Calculated properties

| Formula | Symmetry | Case | Method | Mean atomic volume [Å³ per atom] |
|---|---|---|---|---|
| Sr2YScNi4Zn2 | C222 | - | HSE06 | 20 |
| Ti4AuInC2 | P-6m2 | - | PBEsol | 14 |
| Rb4Au2HCl | P2/m | - | HSE06 | 39 |
| In7N3Sb4 | R3 | under 2 GPa | r2SCAN | 24 |